Within MS-PBEl, Ta3VMn2Os2 [I4mm, No. 107] (remark: doubtful: it includes the strain energy of another functional's geometry) is found to have a mixing enthalpy with respect to P4/mmm Ta2MnOs and P4/mmm V2MnOs of 22.43 meV atom⁻¹.